First-principles data

Calculations on the N–H complex (N_O–H_i) in monoclinic HfO2 (on the O site with 3 Hf neighbours at a mean 2.08 Å, net spin 0 μB at charge +2 and 1 μB at charge +1) with HSE06 (remark: a lower electronic state was found; one charge is never the lowest (negative U); the host also self-traps holes; such energies were too low in their lab check) yield an E_abs for hole photoemission to the valence band from q = +2 (vertical) of 5.54 eV.
Calculations on interstitial Au in diamond cubic Si [Fd-3m] (net spin 0 μB at charge +1 and 1 μB at charge 0) with r2SCAN (remark: one charge is never the lowest (negative U); such energies were too low in their lab check) yield a Franck-Condon photoionization energy for electron release from charge 0 of 0.29 eV and a vertical transition energy for radiative hole capture, initial charge state 0 of 0.49 eV.